DFT results

Li3PTe4 (I-42m, No. 121) by PET-OMAD-S (machine-learned potential) (remark: doubtful: it relaxed to a cell whose proportions differ from the given one's by over 8%) → heat of formation -0.43 eV/atom
CdSnO2 (Cmc21, No. 36) by LAK (remark: doubtful: it includes the strain energy of another functional's geometry) → heat of formation -1.34 eV/atom
ordered Mg0.5Zn0.5O (R-3m, No. 166) by SCAN (remark: doubtful: it includes the strain energy of another functional's geometry) → heat of formation -2.30 eV/atom
titanium orthosilicate (TiSiO4) (Cc, No. 9) by LDA (remark: doubtful: it includes the strain energy of another functional's geometry) → heat of formation -3.10 eV/atom
CsNa5S6 (Amm2, No. 38) by PBE (remark: doubtful: it includes the strain energy of another functional's geometry) → heat of formation -0.77 eV/atom
rock-salt zinc telluride (Fm-3m, No. 225) by r2SCAN (remark: doubtful: it includes the strain energy of another functional's geometry) → heat of formation -0.22 eV/atom; vs experiment: ZnTe (zincblende, F-43m): formation enthalpy = -120.5 kJ/mol (298 K)
K2TaNbO6 (Amm2, No. 38) by LAK → heat of formation -2.97 eV/atom
calcium titanium oxide (CaTiO3) (Cmcm, No. 63) by PBEsol (remark: doubtful: it includes the strain energy of another functional's geometry) → heat of formation -3.26 eV/atom; vs experiment: CaTiO3 (Pnma): formation enthalpy = -1660.6 kJ/mol, or -3.4422 eV/atom (298 K)
LuMnCo (Imma, No. 74) by PBEsol (remark: not the ground state) → heat of formation -0.17 eV/atom
rutile tungsten dioxide (P42/mnm, No. 136) by LDA (remark: doubtful: it includes the strain energy of another functional's geometry) → heat of formation -2.29 eV/atom; vs experiment: WO2 (P21/c): formation enthalpy = -2.038 eV/atom (298 K)
La2Au2GeIn (P3m1, No. 156) by PET-MAD-S 1.6 (machine-learned potential) → heat of formation -0.85 eV/atom
GST-225 (Ge2Sb2Te5) (Cm, No. 8) by PBE → heat of formation -0.07 eV/atom; vs experiment: Ge2Sb2Te5 (layered tetradymite-like, P-3m1): formation enthalpy = -96.16 kJ/mol (298 K, silver-saturated, extrapolated from 455-505 K, EMF of galvanic cells)
Pt2Ni2SiGe3 (Pm, No. 6) by PET-OMat-S (machine-learned potential) → heat of formation -0.43 eV/atom
Nb3WPt4Si4 (Pm, No. 6) by vdW-DF (remark: doubtful: it includes the strain energy of another functional's geometry) → heat of formation -0.48 eV/atom
NdYAu2Bi4 (P4mm, No. 99) by MACE-MPA-0 (machine-learned potential) → heat of formation -0.56 eV/atom
CdZnO2 (Cm), P1 order with 54% unlike pairs by MACE-MPA-0 (machine-learned potential) → heat of formation -1.33 eV/atom
Cd4CCl4 (I4/mmm, No. 139) by PBE → heat of formation -0.28 eV/atom
NbWSe4 (P-3m1, No. 164) by r2SCAN+D3(BJ) → heat of formation -0.78 eV/atom
cubic strontium zirconium oxide by WC (remark: doubtful: it includes the strain energy of another functional's geometry) → heat of formation -3.30 eV/atom; vs experiment: SrZrO3 (Pnma): formation enthalpy = -1767.3 kJ/mol (298 K)
MgMnOS (Cm, No. 8) by PBE → heat of formation -1.37 eV/atom
Mg3PdCo8 (P-4m2, No. 115) by PBEsol → heat of formation 0.01 eV/atom
LuLaCrGa6 (F-43m, No. 216) by PBE → heat of formation -0.43 eV/atom
AgCuIn2 (P4mm, No. 99) by rev-vdW-DF2 → heat of formation 0.08 eV/atom
Li2AgCd (F-43m, No. 216) by PBEsol+D3(BJ) → heat of formation -0.24 eV/atom